## ZrMn$_{2}$Zn$_{3}$ [P4/mmm, #123]
optB86b-vdW results
remark: not the ground state
density of states N(E) averaged over approximately E$_{F}$ ± 0.2 eV: 0.581 states/eV per atom
near-E$_{F}$ spin polarization: 8.59 %
maximum site-projected spin moment: 2.997 μB

## Ta$_{3}$Ru [P4/mmm, #123], +1.5% biaxial strain in the (001) plane, other dimensions held
r²SCAN results
density of states N(E) averaged over approximately E$_{F}$ ± 0.2 eV: 0.386 states/eV per atom
average band velocity magnitude at E$_{F}$: 6.049 10⁵ m/s
strain energy: 12.60 meV per atom
avg. in-plane stress (+ = tension): 7.947 GPa

## Ag$_{4}$Si$_{3}$ [I4mm, #107], on the lattice of Ag4Al3
PBEsol results
remark: doubtful
density of states N(E) averaged over approximately E$_{F}$ ± 0.2 eV: 0.361 states/eV per atom

## ZrCu$_{8}$ [I4/mmm, #139], on the lattice of ZrPt8
r²SCAN results
density of states N(E) averaged over approximately E$_{F}$ ± 0.2 eV: 0.663 states/eV per atom